[BLYP] rock-salt CaSe in Fm-3m (remark: of the electrons alone, at long wavelengths): n = 2.32, birefringence magnitude = 0.000; vs experiment: refractive index 2.274 (B1, at 589 nm)
[r2SCAN meta-GGA] Ca₂AlTaO₆ in P2₁/c, based on the r²SCAN-rVV10 crystal structure (remark: of the electrons alone, at long wavelengths): n = 2.00, birefringence magnitude = 0.0145
[r2SCAN+rVV10 with independent particles and r2SCAN+rVV10's gap, at 589 nm] rock salt barium selenide, based on the r²SCAN-rVV10 crystal structure: n = 2.46, birefringence magnitude = 0.000; vs experiment: refractive index 2.268 (cubic, at 589 nm, 298 K)
[r2SCAN with independent particles and G0W0's gap, at 589 nm] CaF2 in Fm-3m, on the r2SCAN structure: n = 1.43, birefringence magnitude = 0.000; vs experiment: refractive index 1.4 (approximate); CaF2 (Fm-3m): size of the birefringence 0.0025 (evaporated film, from columnar microstructure, optic axis normal to film)
[DFT (PBE)] scheelite-type barium molybdate (remark: of the electrons alone, at long wavelengths): n = 1.87, birefringence magnitude = 0.00986
[DFT-LDA] trigonal lithium niobate (remark: of the electrons alone, at long wavelengths): n = 2.36, birefringence magnitude = 0.0157; vs experiment: refractive index 2.3 (at 488 nm, 298 K), size of the birefringence 0.09 (single crystal, at 589 nm)
[r2SCAN0] rock salt lead selenide (remark: of the electrons alone, at long wavelengths): n = 3.80, birefringence magnitude = 0.000; vs experiment: refractive index 4.6 (at 3000 nm)
[RPBE] cubic double perovskite barium magnesium tungstate (remark: of the electrons alone, at long wavelengths): n = 2.11, birefringence magnitude = 0.000
[HSE06 hybrid DFT] cubic strontium chloride (remark: of the electrons alone, at long wavelengths): n = 1.65, birefringence magnitude = 0.000; vs experiment: refractive index 1.65 (at 589 nm)
[DFT (PBE)] paraelectric antimony sulfoiodide (remark: of the electrons alone, at long wavelengths): n = 2.87, birefringence magnitude = 1.03; vs experiment: SbSI (phase not stated): refractive index 3.8 (greatest principal value)
[revPBE] corundum-type Mg4Ta2O9 in P-3c1 (remark: of the electrons alone, at long wavelengths): n = 1.95, birefringence magnitude = 0.0170
[r2SCAN with independent particles and HSE06's gap, at long wavelengths] dibismuth trimolybdenum dodecaoxide (Bi₂Mo₃O₁₂) in P2₁/c, structure relaxed at the r²SCAN level: n = 2.30, birefringence magnitude = 0.115
[DFT-LDA] ZrTe₃O₈ in Ia3̄ (remark: of the electrons alone, at long wavelengths): n = 2.28, birefringence magnitude = 0.000
[PBE0] bismuth telluroiodide (BiTeI) in P3m1 (remark: of the electrons alone, at long wavelengths): n = 2.95, birefringence magnitude = 0.972
[PBE+D3] langasite-type STGS (remark: of the electrons alone, at long wavelengths): n = 1.86, birefringence magnitude = 0.0702
[revPBE+D3] Ca2Ta2O7 in C2 (remark: of the electrons alone, at long wavelengths): n = 2.15, birefringence magnitude = 0.0157